We ran PBE on monoclinic In₃Al₂BN₆ [Cm, No. 8] (remark: doubtful) and found that its hole eff. mass (directional harmonic avg.) is 0.460 m_0.
When cubic ordered ZnTe₀.₂₅Se₀.₇₅ [P4̄3m, No. 215] is calculated with TASK, the hole eff. mass (directional harmonic avg.) is 0.311 m_0.
When monoclinic ordered Sn₀.₂₅Ge₀.₇₅Te₀.₂₅Se₀.₇₅ [Pm, No. 6] (ε_biax = +0.8% in the (001) plane) is calculated with optB86b-vdW, the hole eff. mass (directional harmonic avg.) is 0.408 m_0.
When spinel tin nitride (under 3 GPa) is calculated with r2SCAN (remark: doubtful), the hole eff. mass (directional harmonic avg.) is 0.837 m_0.
When tetragonal ordered Cd₀.₂₅Zn₀.₇₅S₀.₅Te₀.₅ [P4̄m2, No. 115] is calculated with r2SCAN (remark: doubtful), the hole eff. mass (directional harmonic avg.) is 0.289 m_0.
When CsMgCl3 [R-3m] is calculated with PBEsol, the hole eff. mass (directional harmonic avg.) is 1.608 m_0.
When 2H-lead iodide (ε_biax = -2.4% in the (0001) plane) is calculated with MS2, the hole eff. mass (directional harmonic avg.) is 0.629 m_0.
When monoclinic ordered In₀.₅Ga₁.₅O₃ [Cm, No. 8] is calculated with PBEsol (remark: doubtful), the hole eff. mass (directional harmonic avg.) is 1.528 m_0.
We ran vdW-DF-cx on tetragonal Ca₂ZrSnO₆ [P4/mmm, No. 123] (remark: doubtful) and found that its hole eff. mass (directional harmonic avg.) is 1.186 m_0.
When trigonal Al₃PAs₂ [P3m1, No. 156] (under +4.5% shear between [112̄0] and [0001]) is calculated with GLLB-SC, the hole eff. mass (directional harmonic avg.) is 0.329 m_0.
When orthorhombic bismuth niobate [Cmmm, No. 65] is calculated with PBEsol, the hole eff. mass (directional harmonic avg.) is 0.355 m_0.
When anti-Ruddlesden–Popper Ca4As2O [I4/mmm] (-1% uniaxial strain along [001]) is calculated with TPSS, the hole eff. mass (directional harmonic avg.) is 0.406 m_0.
We ran PBE on TaSbO5 [Pm] (+1.6% biaxial strain in the (100) plane, other dimensions held) and found that its hole eff. mass (directional harmonic avg.) is 2.030 m_0.
When moganite (silica) (+1% uniaxial strain parallel to [001]) is calculated with r2SCAN (remark: doubtful), the hole eff. mass (directional harmonic avg.) is 3.066 m_0.
When HfSnSi2O8 [P2] is calculated with r2SCAN (remark: doubtful), the hole eff. mass (directional harmonic avg.) is 2.382 m_0.
We ran vdW-DF-cx on Al5PAs4 [R3m] (+0.5% biaxial strain in the (0001) plane) and found that its hole eff. mass (directional harmonic avg.) is 0.259 m_0, its strain energy is 0.587 meV per atom and its ⟨σ∥⟩ (tension positive) is 0.804 GPa.
We ran PBE on monoclinic ordered Hf₀.₂₅Zr₀.₂₅Ti₀.₅O₂ [Cm, No. 8] (under +2.25% shear between [010] and [100]) (remark: doubtful) and found that its hole eff. mass (directional harmonic avg.) is 4.716 m_0.
When H12CuSnN2O6 [P-1] (-1.5% biaxial strain in the (100) plane) is calculated with PBEsol+D3, the hole eff. mass (directional harmonic avg.) is 2.562 m_0 and the maximum site-projected spin moment is 0.581 μB.
When tetragonal ordered Ba₀.₅Sr₀.₅HfO₃ [P4/mmm, No. 123] (under +3.6% shear between [110] and [001]) is calculated with r2SCAN (remark: doubtful), the hole eff. mass (directional harmonic avg.) is 1.283 m_0.
We ran PW91 on wurtzite aluminum nitride (ε_biax = +0.5% in the (101̄0) plane) and found that its hole eff. mass (directional harmonic avg.) is 0.657 m_0, its strain energy is 0.559 meV per atom and its ⟨σ∥⟩ (tension positive) is 1.971 GPa.
We ran revPBE on a sheet of PbMnCl₂I₂ (+1.2% equibiaxial in-plane strain) and found that its hole eff. mass (directional harmonic avg.) is 2.052 m_0 and its maximum site-projected spin moment is 4.336 μB.
When tetragonal ordered SrHf₀.₅Ti₀.₅O₃ [P4/mmm, No. 123] (-1% uniaxial strain parallel to [100]) is calculated with PBEsol (remark: doubtful), the hole eff. mass (directional harmonic avg.) is 1.199 m_0.
We ran optB88-vdW on hexagonal HfSiC₂ [P6₃mc, No. 186] (ε_biax = +1.6% in the (0001) plane) and found that its hole eff. mass (directional harmonic avg.) is 0.593 m_0.
When TaVSe5 [Pm] (+2% biaxial strain in the (001) plane) is calculated with LDA (remark: doubtful: the gap is so narrow that the bands may be inverted), the hole eff. mass (directional harmonic avg.) is 1.468 m_0.
We ran GLLB-SC on tetragonal ordered Sn₀.₁Si₀.₄Ge₀.₅ [I4̄, No. 82] (under uniaxial strain of +1.6% in the [001] direction, other dimensions fixed) and found that its hole eff. mass (directional harmonic avg.) is 0.138 m_0.
We ran PBEsol on monoclinic Mg₅ZnO₆ [C2/m, No. 12] (-3.6% uniaxial strain parallel to [100]) and found that its hole eff. mass (directional harmonic avg.) is 1.797 m_0, its strain energy is 10.89 meV per atom and its σ (uniaxial, tension positive) is -10.65 GPa.
When a sheet of molybdenum disulfide (-1.2% equibiaxial in-plane strain) is calculated with PBE, the hole eff. mass (directional harmonic avg.) is 0.590 m_0, the strain energy is 4.802 meV per atom and the average in-plane stress σ2D (+ tensile, − compressive) is -2.075 N/m.
We ran r²SCAN+D3(BJ)-ATM on tetragonal LuSi₂TaO₈ [I4̄m2, No. 119] (remark: doubtful) and found that its hole eff. mass (directional harmonic avg.) is 3.129 m_0.
We ran PBE on Ge2N2O [Cmc21] (+2.4% uniaxial strain along [001], other dimensions held) (remark: doubtful) and found that its hole eff. mass (directional harmonic avg.) is 1.545 m_0 and its strain energy is 5.657 meV per atom.
We ran PBE+D3(BJ) on trigonal ordered MoSe₁.₅Te₀.₅ [P3m1, No. 156] (ε_biax = -1.2% in the (0001) plane) and found that its hole eff. mass (directional harmonic avg.) is 1.401 m_0, its strain energy is 4.091 meV per atom and its ⟨σ∥⟩ (tension positive) is -2.564 GPa.
We ran GFN1-xTB (tight binding) on alpha-silicon nitride [P31c, No. 159] (ε_biax = +1.5% in the (112̄0) plane) (remark: doubtful) and found that its hole eff. mass (directional harmonic avg.) is 3.442 m_0.
When CuMn2BiSe4 [Cm] (+1% uniaxial strain along [010]) is calculated with PBEsol, the hole eff. mass (directional harmonic avg.) is 1.226 m_0, the maximum site-projected spin moment is 3.881 μB, the strain energy is 0.301 meV per atom and the σ (uniaxial, tension positive) is 0.429 GPa.